When Pd$_{2}$Ni$_{2}$Ti$_{3}$Sb$_{4}$ [Pm] is calculated with r²SCAN, the closest Ni–Sb contact distance is 2.50 Å, the closest Pd–Sb contact distance is 2.59 Å, the closest Ti–Ni contact distance is 2.62 Å and the closest Ti–Sb contact distance is 2.68 Å.
When Gd$_{2}$NBr$_{2}$ [P-3m1] is calculated with r2SCAN+rVV10, the ΔE$_{f}$ is -1.94 eV/atom.
We ran r²SCAN on TaP$_{2}$O$_{7}$ [Pa-3] and found that its magnetization M is 0.10 μB per atom.
We ran r2SCAN+rVV10 on C14H11NO [P-1] and found that its energy spacing of the two uppermost valence bands is 0.29 eV.